At the r²SCAN level, He interstitial migration in cubic W in Pm-3n, No. 223 (at the highest saddle for diffusion in three dimensions, He next to 5 W) shows a minimum He-W distance of 1.96 Å, a d(He–nearest ideal W site) of 1.79 Å and a site-to-site distance d for the He jump of 0.94 Å.

At the r2SCAN molecular dynamics level, the recoil ejection of SiH2 from the surface of initially bare Si(100), with buckled dimers (p(2×2)), then modified (added HBr: 5.1 per nm²) (kick along the outward normal to the group SiH2 as a whole, which has 2 Si-Si bonds to the surface and whose Si lies 2.05 Å below the highest atom, 1.18 nm² cell at 0 K, one trajectory after a recoil of 6.18 eV) shows a sphere-integrated magnetic moment on the SiH2 fragment after 8.63 fs of 0.00 Bohr magnetons, a sphere-integrated magnetic moment on the SiH2 fragment after 18.73 fs of 0.00 Bohr magnetons, a sphere-integrated magnetic moment on the SiH2 fragment after 31.42 fs of 0.00 Bohr magnetons, a sphere-integrated magnetic moment on the SiH2 fragment after 48.87 fs of 0.01 Bohr magnetons, a sphere-integrated magnetic moment on the SiH2 fragment after 75.27 fs of 0.01 Bohr magnetons and a sphere-integrated magnetic moment on the SiH2 fragment after 106.07 fs of 0.00 Bohr magnetons.

At the PBEsol ΔSCF on r2SCAN+rVV10 geometries level, a surface Al atom (bonded to 3 O, and to C and Zn of the adsorbate; level with the adsorbate-free surface's top heavy atom) beside intact adsorbed ZnEt2 on bare a-Al2O3 (coverage 0.90 per nm²) (remark: its lab check passed, but had no case like this; one small patch, and a learned potential made the glass; its calibration, in a metal, may not carry over; at best metastable, as a reacted form is lower; a bond of the surface opens) shows an Al 2p3/2 binding energy (referenced to the vacuum level of the adsorbate-free surface, calibrated to one measured line) of 78.62 eV.

According to r2SCAN+rVV10, the reaction Sn-O + HF → Sn-F + H-O of one molecule with one Sn-O bond in glassy ZnSnO3 (at one 2.04 Å bond picked as typical, with the attacked Sn bonded to 6 O, and the leaving O to 2 Sn and 1 Zn at angles of 127° and 128° to the bond) (remark: this method missed its lab check on reaction energies; a learned potential made the glass; other bonds change too; the search is unsure in glasses with a metal; the molecule falls apart with no barrier; the attacked bond doesn't fully break; includes a lasting rearrangement of the glass) has a Gibbs free energy of reaction at 25 °C with each gas at 1 bar of 0.39 eV, a Gibbs free energy of reaction at 400 °C with each gas at 1 bar of 0.99 eV and a Gibbs free energy of reaction at 900 °C with each gas at 1 bar of 1.76 eV.

According to HSE, a Ti_i center in luzonite-type Ga0.75Al0.25As (an ordered alloy) (remark: a lower state may be missing; a further charge may be stable; this method missed its lab check) has a max. stable charge state q of 2 e and a lowest stable net charge of 0.00 e.

At the HSE06 on r2SCAN geometries level, anatase TiO2 (I41/amd) doped with H on 3.12% of the O sites (1.8×10²¹ cm⁻³) (periodic array of neutral dopants, at the undoped r2SCAN lattice, no spin-orbit coupling) (remark: this method missed its lab check) shows a m_opt,∥c (undoped host, RBA, matched electron concentration) of 10.8 m_0 and an optical effective mass perpendicular to the c axis (undoped host, rigid bands, same electron concentration) of 0.698 m_0.

At the DD-RSH-CAM level, Ca on Ti's site in tetragonal PbTiO3 in P4mm shows a (0/2-) CTL above the VBM of 0.59 eV and a (0/2-) CTL below the CBM of 3.27 eV.

According to r²SCAN, cubic MgAl2O4 in Fd-3m, No. 227 (spinel structure, in shear on (111) along [-1-12], other stresses relaxed) has a relative change in shear-plane spacing at 21% shear strain of 1.5 %.

At the r2SCAN+rVV10 level, the removal of one surface atom as AgBr(g) on initially bare Ag(111), after adsorbing 13.9 Br per nm² (0.86 nm² cell) (remark: not checked against measurements; a rebuilt layer, which a real surface needn't reach; an upper bound) shows a removal energy of the most easily removed site found, with surface species providing any ligands of 2.54 eV.

According to RPBE on r2SCAN geometries, Pd impurity in hexagonal VN in P-6m2, No. 187 (rich limits set by the pure elements or spontaneous vacancies, ignoring other compounds) (remark: not checked against measurements) has an equilibrium activation energy for diffusion by the interstitial mechanism, relative to its most stable site (V-rich limit) of 8.29 eV and an equilibrium activation energy for diffusion by the interstitial mechanism, relative to its most stable site (N-rich limit) of 10.24 eV.

At the HSE level, a Nb_Ga center in cubic GaP (in its lowest form at each charge) (remark: the spin is unsure; a charge isn't stable at this strain; not checked against measurements) shows a thermodynamic transition level 0/-1 above the valence band edge for +2% biaxial strain on (001), in the most stable defect orientation of 1.965 eV.

According to harmonic transition-state theory on r2SCAN+rVV10//rev-vdW-DF2, the SiClF3* → SiF3* + Cl* step on ZrSi2(021) with Si termination and axes c < a < b (remark: the same calculation in rev-vdW-DF2 missed its lab check on barriers; DFT didn't follow the whole path) has a decadic logarithm of the forward rate coefficient in s⁻¹ at 200 °C of 5.0, a decadic logarithm of the forward rate coefficient in s⁻¹ at 300 °C of 6.1, a decadic logarithm of the forward rate coefficient in s⁻¹ at 400 °C of 6.9, a log10 of the site-normalized backward rate constant in s⁻¹ at unit coverages, 300 °C of -7.3 and a log10 of the reactive sticking probability at 300 °C of -7.4.

According to rev-vdW-DF2 with HSE06 band edges, an Ir_Ge center in argutite (GeO2) (with the pure elements as reservoirs) (remark: not checked against measurements) has a defect formation energy with EF halfway between the VBM and CBM of 3.36 eV and an equilibrium charge state for a mid-gap Fermi level of 1 e.

According to PBEsol ΔSCF on r2SCAN geometries, the Mg_Al-Sc_Al complex in wurtzite AlN (charge -1, atom: Sc with 4 N at 2.00 to 2.09 Å, part of the defect) (remark: such values missed their lab check, which had only other elements) has a Sc 2p XPS chemical shift vs. Sc on the Al site (q = 0) of -0.64 eV.

According to PBEsol at r2SCAN's lattice, the Mg_Si-P_Si complex in 4H-SiC (4H polytype, charge -1, C1 symmetry, local vibrational mode: the highest of 2, mostly of atoms other than the defect's P) (remark: may lie within the host's longitudinal optical band) has a harmonic vibrational wavenumber of 957 1/cm.

At the r2SCAN+rVV10 level, an MFM capacitor at V = 0 (film: Pca21 Hf0.5Zr0.5O2 (001), both electrodes: V (110)) (8 cation planes thick, ordered alloy, bcc V strained to fit the film, abrupt single-domain model, polarization counted from cubic fluorite) (remark: not checked against measurements) shows an out-of-plane internal field E_int in the film (positive if parallel to the polarization) of -2.7 MV/cm.